Calculated properties

1. Ba2MnAs2O8 (space group #2): r2SCAN+U electron occupation of the 4p subshell per arsenic atom 1.2, DOS-weighted average of E − E_VBM over occupied As 4p states -5.72 eV, electron occupation of the 2p subshell per oxygen atom 5.1, DOS-weighted average of E − E_VBM over occupied O 2p states -3.44 eV
2. ZrCu2Se2S (space group #12): r2SCAN meta-GGA electron occupation of the 3d subshell per copper atom 9.7, DOS-weighted average of E − E_VBM over occupied Cu 3d states -2.43 eV, electron occupation of the 4d subshell per zirconium atom 2.8, electron occupation of the 4p subshell per selenium atom 4.7, DOS-weighted average of E − E_VBM over occupied Se 4p states -3.35 eV, electron occupation of the 3p subshell per sulfur atom 4.7
3. PaLi6O6 (space group #166): r2SCAN meta-GGA electron occupation of the 6d subshell per protactinium atom 1.7, occupied Pa 6d band centre relative to E_F -2.89 eV, electron occupation of the 5f subshell per protactinium atom 1.6, occupied Pa 5f band centre relative to E_F -1.56 eV, electron occupation of the 2p subshell per oxygen atom 5.0, occupied O 2p band centre relative to E_F -1.74 eV
4. Pt6GaSn (space group P4/mmm): r2SCAN meta-GGA electron occupation of the 5s subshell per tin atom 1.4, occupied Sn 5s band centre relative to E_F -7.94 eV, electron occupation of the 5p subshell per tin atom 2.5, occupied Sn 5p band centre relative to E_F -5.31 eV
5. Pb4Rb2O7 (space group #2): r2SCAN meta-GGA electron occupation of the 4p subshell per rubidium atom 6.0, DOS-weighted average of E − E_VBM over occupied Rb 4p states -9.85 eV, electron occupation of the 6s subshell per lead atom 1.3, DOS-weighted average of E − E_VBM over occupied Pb 6s states -6.52 eV, electron occupation of the 6p subshell per lead atom 1.1, DOS-weighted average of E − E_VBM over occupied Pb 6p states -2.81 eV
6. Y4GeSb2Te (space group P2/m): r2SCAN+rVV10 electron occupation of the 5p subshell per tellurium atom 4.5, occupied Te 5p band centre relative to E_F -3.88 eV
7. Ga2Mo2Ti (space group #127): r2SCAN meta-GGA electron occupation of the 4p subshell per gallium atom 2.3, occupied Ga 4p band centre relative to E_F -3.45 eV
8. Pd5La3 (space group #189): r2SCAN meta-GGA electron occupation of the 5d subshell per lanthanum atom 2.0, occupied La 5d band centre relative to E_F -2.57 eV, electron occupation of the 4f subshell per lanthanum atom 0.2, occupied La 4f band centre relative to E_F -2.54 eV, electron occupation of the 4d subshell per palladium atom 9.3, occupied Pd 4d band centre relative to E_F -3.19 eV
9. Ba5Sb2O2 (space group #123): r2SCAN+rVV10 electron occupation of the 5p subshell per barium atom 5.9, DOS-weighted average of E − E_VBM over occupied Ba 5p states -13.15 eV, electron occupation of the 5s subshell per antimony atom 1.8, DOS-weighted average of E − E_VBM over occupied Sb 5s states -7.80 eV, electron occupation of the 5p subshell per antimony atom 4.8, DOS-weighted average of E − E_VBM over occupied Sb 5p states -0.99 eV
10. U3Rb2Po6 (space group #12): r2SCAN+rVV10 electron occupation of the 4p subshell per rubidium atom 6.0, occupied Rb 4p band centre relative to E_F -11.98 eV, electron occupation of the 6d subshell per uranium atom 2.2, occupied U 6d band centre relative to E_F -2.98 eV, electron occupation of the 5f subshell per uranium atom 3.0, occupied U 5f band centre relative to E_F -0.63 eV
11. PaSeBr2 (space group #11): r2SCAN+rVV10 electron occupation of the 6d subshell per protactinium atom 2.3, electron occupation of the 5f subshell per protactinium atom 1.8, DOS-weighted average of E − E_VBM over occupied Pa 5f states -1.09 eV, electron occupation of the 4p subshell per selenium atom 4.3, DOS-weighted average of E − E_VBM over occupied Se 4p states -2.87 eV, electron occupation of the 4p subshell per bromine atom 5.2
12. Pd8PTe2 (space group #12): r2SCAN meta-GGA electron occupation of the 4d subshell per palladium atom 9.3, occupied Pd 4d band centre relative to E_F -3.01 eV, electron occupation of the 3p subshell per phosphorus atom 3.4, occupied P 3p band centre relative to E_F -5.47 eV, electron occupation of the 5s subshell per tellurium atom 1.7, occupied Te 5s band centre relative to E_F -12.65 eV
13. FeAgTlCl5 (space group #15): r2SCAN+U+rVV10 electron occupation of the 6s subshell per thallium atom 2.0, DOS-weighted average of E − E_VBM over occupied Tl 6s states -3.80 eV, electron occupation of the 6p subshell per thallium atom 0.7, electron occupation of the 4d subshell per silver atom 9.8, DOS-weighted average of E − E_VBM over occupied Ag 4d states -2.12 eV, electron occupation of the 3d subshell per iron atom 5.9
14. ThGeO4 (space group I41/amd): r2SCAN meta-GGA electron occupation of the 6d subshell per thorium atom 1.3, DOS-weighted average of E − E_VBM over occupied Th 6d states -2.70 eV, electron occupation of the 5f subshell per thorium atom 0.6, DOS-weighted average of E − E_VBM over occupied Th 5f states -1.70 eV, electron occupation of the 4s subshell per germanium atom 0.6, DOS-weighted average of E − E_VBM over occupied Ge 4s states -6.44 eV
15. V4O3F9 (space group #1): r2SCAN+U electron occupation of the 3d subshell per vanadium atom 2.9, DOS-weighted average of E − E_VBM over occupied V 3d states -3.50 eV, electron occupation of the 2p subshell per oxygen atom 4.6, DOS-weighted average of E − E_VBM over occupied O 2p states -3.92 eV, electron occupation of the 2p subshell per fluorine atom 5.6, DOS-weighted average of E − E_VBM over occupied F 2p states -4.92 eV
16. AuRbSe2S (space group #15): r2SCAN+rVV10 electron occupation of the 4p subshell per rubidium atom 6.0, DOS-weighted average of E − E_VBM over occupied Rb 4p states -10.80 eV, electron occupation of the 5d subshell per gold atom 9.6, DOS-weighted average of E − E_VBM over occupied Au 5d states -3.35 eV, electron occupation of the 4p subshell per selenium atom 4.4, DOS-weighted average of E − E_VBM over occupied Se 4p states -2.69 eV
17. Zn9Ni2La (space group #141): r2SCAN meta-GGA electron occupation of the 3d subshell per zinc atom 10, occupied Zn 3d band centre relative to E_F -7.43 eV
18. Rb4PoS (space group #166): r2SCAN+rVV10 electron occupation of the 4p subshell per rubidium atom 6.0, DOS-weighted average of E − E_VBM over occupied Rb 4p states -11.11 eV, electron occupation of the 6p subshell per polonium atom 5.3, DOS-weighted average of E − E_VBM over occupied Po 6p states -0.28 eV, electron occupation of the 3p subshell per sulfur atom 5.4, DOS-weighted average of E − E_VBM over occupied S 3p states -0.67 eV
19. Fe6TmGe6 (space group #71): r2SCAN meta-GGA electron occupation of the 5d subshell per thulium atom 2.6, occupied Tm 5d band centre relative to E_F -3.61 eV, electron occupation of the 3d subshell per iron atom 6.8, occupied Fe 3d band centre relative to E_F -2.95 eV, electron occupation of the 4s subshell per germanium atom 1.4, occupied Ge 4s band centre relative to E_F -9.40 eV
20. BiSb3Te3S3 (space group Cm): r2SCAN+rVV10 electron occupation of the 6s subshell per bismuth atom 2.0, DOS-weighted average of E − E_VBM over occupied Bi 6s states -10.79 eV, electron occupation of the 6p subshell per bismuth atom 2.5, electron occupation of the 5s subshell per antimony atom 1.9, DOS-weighted average of E − E_VBM over occupied Sb 5s states -8.83 eV, electron occupation of the 5p subshell per antimony atom 2.5
21. NiMn2O4 (space group P1): r2SCAN+U electron occupation of the 3d subshell per nickel atom 8.2, DOS-weighted average of E − E_VBM over occupied Ni 3d states -3.62 eV, electron occupation of the 3d subshell per manganese atom 4.9, DOS-weighted average of E − E_VBM over occupied Mn 3d states -4.16 eV, electron occupation of the 2p subshell per oxygen atom 5.1, DOS-weighted average of E − E_VBM over occupied O 2p states -4.42 eV
22. CuMgLa6 (space group #139): r2SCAN meta-GGA electron occupation of the 5d subshell per lanthanum atom 2.4, occupied La 5d band centre relative to E_F -1.03 eV, electron occupation of the 4f subshell per lanthanum atom 0.1, occupied La 4f band centre relative to E_F -0.69 eV, electron occupation of the 3d subshell per copper atom 9.7, occupied Cu 3d band centre relative to E_F -2.62 eV
23. Ta4W5Mo4 (space group C2/m): r2SCAN meta-GGA electron occupation of the 5d subshell per tantalum atom 4.0, occupied Ta 5d band centre relative to E_F -2.23 eV, electron occupation of the 5d subshell per tungsten atom 4.9, occupied W 5d band centre relative to E_F -2.65 eV, electron occupation of the 4d subshell per molybdenum atom 5.3, occupied Mo 4d band centre relative to E_F -2.49 eV
24. PtRh2S4 (space group Fd-3m): r2SCAN meta-GGA electron occupation of the 5d subshell per platinum atom 8.6, occupied Pt 5d band centre relative to E_F -3.45 eV, electron occupation of the 4d subshell per rhodium atom 7.9, occupied Rh 4d band centre relative to E_F -3.00 eV, electron occupation of the 3p subshell per sulfur atom 4.3, occupied S 3p band centre relative to E_F -4.58 eV